DFT results

Task: estimate the r²SCAN result for Ga5N2As2Sb in R3m, #160.
Answer: formation enthalpy -0.1 eV per atom

Task: estimate the PBEsol result for Li2CaPbCl6 in R3, #146 (uniaxially strained by -3% along [0001]).
Answer: effective mass of electrons 1.02 m_e

Task: estimate the LDA result for C2F3N in Cmc21, #36 (under 3 GPa pressure).
Answer: effective mass of electrons 2.34 m_e

Q: What does HSE12 give for TaMo15 in Pm-3m, #221 (+1% (001) biaxial strain)?
A: The atomic volume is 16 Å³/atom.

Task: estimate the PBEsol result for MgPbP2 in I-42d, #122 (uniaxially strained by +0.8% along [001]).
Answer: strong optical absorption onset E_onset at 10 μm⁻¹ 1.299 eV, reflectance at 589 nm 35.61 %, n at 589 nm 3.258, extinction coefficient k at 589 nm 1.453, n at 193 nm 1.359 and extinction coefficient k at 193 nm 2.339

Q: What does PBEsol+DMFT give for FePtNi4 in C2/m (+3.6% shear strain between [001] and [010])?
A: The largest long-lived d-shell local moment in the paramagnetic state is 2.588 μ_B and the instantaneous d-shell moment (maximum over sites) is 2.803 μ_B.

Q: What does r²SCAN give for Pb2MgZnSe4 in Pmmm?
A: The formation enthalpy is -0.7 eV per atom.

Q: What does MS-B86bl give for Cu2In in I4/mmm, #139?
A: The near-Fermi-level density of states (DOS, window half-width ≈ 0.2 eV) is 0.223 states/eV per atom and the average electron speed at the Fermi level is 12.11 10⁵ m/s.

Task: estimate the PBEsol+SOC result for NpF4 in I41/amd, #141.
Answer: magnetic moment 0.5 μ_B/atom

Task: estimate the LDA result for InGaSSe in Pmn21, #31 (-1% (001) biaxial strain) (remark: doubtful: it relaxed to a cell whose proportions differ from the given one's by over 8%).
Answer: harmonic average of the effective mass of holes over crystal directions 0.330 m_e, E(ε) − E(0) 1.042 meV/atom and average of the two in-plane principal stresses (tension taken as positive) -0.775 GPa

Task: estimate the TASK result for Rb2LiAsF6 in Fm-3m, #225.
Answer: calculated smallest direct gap 6.108 eV

Q: What does SCAN give for W5Mo in P4/mmm?
A: The near-Fermi-level density of states (DOS, window half-width ≈ 0.2 eV) is 0.455 states/eV per atom.

Task: estimate the HSE06 result for Ga3Al5P7As in R3m, #160.
Answer: calculated smallest direct gap 2.709 eV

Q: What does PET-MAD-S 1.6+D3(BJ) (machine-learned potential) give for Cu2ZnSiTe3S in Pc?
A: The bulk modulus is 62 GPa.

Task: estimate the PBEsol result for ordered Rb0.4Na0.6Br in C2/m, #12.
Answer: softest optical mode frequency at q = 0 (negative if unstable) 41.99 cm⁻¹

Task: estimate the rev-vdW-DF2 result for Cd2Al2Se3Te2 in P-3m1, #164.
Answer: softest optical mode frequency at q = 0 (negative if unstable) 28.54 cm⁻¹

Q: What does r2SCAN-L give for V2N in P42/mnm, #136?
A: The near-Fermi-level density of states (DOS, window half-width ≈ 0.2 eV) is 0.919 states/eV per atom.

Task: estimate the PET-OMat-S+D3(BJ) (machine-learned potential) result for Ba4Au2AsP in P2/m, #10.
Answer: formation enthalpy -0.8 eV per atom

Q: What does r²SCAN give for ZnTiH6 in Fm-3m (remark: doubtful: the cell is unstable against strain in DFT)?
A: The shear modulus (VRH average) is 23.93 GPa, the aggregate Young's modulus Y (VRH) is 62.80 GPa, the elastic modulus C11 is 123.9 GPa, the elastic modulus C12 is 21.63 GPa, the elastic modulus C44 is 13.60 GPa and the ν_VRH is 0.312.

Q: What does PBEsol give for Ca4GaTaO8 in Cmmm, #65?
A: The atomic volume is 13 Å³/atom.

Q: What does HSE06 give for Rh6AgCu in C2/m, #12?
A: The calculated band gap Eg is 0.0 eV.

Task: estimate the PBEsol+D3 result for MgHg2Zn3Te6 in Pmm2, #25.
Answer: atomic volume 31 Å³/atom

Task: estimate the PBEsol+D3 result for Ga2AlP3 in Cm, #8 (under 3 GPa pressure).
Answer: harmonic average of the effective mass of holes over crystal directions 0.318 m_e

Q: What does BEEF-vdW give for MnPd2Al4 in R-3m, #166 (remark: doubtful: it includes the strain energy of another functional's geometry)?
A: The formation enthalpy is -0.5 eV per atom.